Simulation summary

At the r2SCAN+rVV10 level, TiRu(111) on Ba2Bi2O5(10-1) shows a shortest distance across the interface of 1.81 angstrom and a dipole-induced potential shift at the interface of 1.75 eV.

At the r2SCAN+rVV10 level, Fm-3m Pt(100) on I41/amd Mg2NF(001) shows a shortest distance across the interface of 2.19 angstrom and a dipole-induced potential shift at the interface of 2.51 eV.

At the r2SCAN+rVV10 level, P6/mmm YB2(10-10) on R-3m Sb2Te3(0001) shows a shortest distance across the interface of 2.90 angstrom and a dipole-induced potential shift at the interface of -1.86 eV.

At the r2SCAN+rVV10 level, CdZnTe2(001) [zincblende (100)] on Si(100), lattice match 2 shows a shortest distance across the interface of 2.32 angstrom and a dipole-induced potential shift at the interface of -0.625 eV.